Computed values

crystal	case	theory	remark	equilibrium charge state with EF = E_VBM of GaN [e]	lowest-energy charge state with the Fermi level at the GaN CBM [e]
Si dangling bond (backed by three N) after O addition, near the interface of Si3N4 on the polar faces of GaN	1.0 Å into the amorphous Si3N4 from interface 2, the N face, (000-1), of GaN against Si3N4	HSE06	one site in one model; shallow levels aren't counted; a lower structure may be missing; the passivant also bonds to other atoms; its rebonding leaves an atom further out short of a bond	1	-1